{"compound": "WSSe bilayer (SeWS/SWSe from the bottom) with AbA AbA registry", "system": "under a vertical pressure of 1 GPa, sites lettered from the bottom, anions in capitals", "method": "rev-vdW-DF2", "remark": "not checked against measurements; sensitive to the choice of valence shells", "GSFE (enthalpy) w.r.t. AbA BcB stacking [meV per unit cell]": 109.48, "d_int (distance between the layers' facing atomic planes) [Å]": 3.494}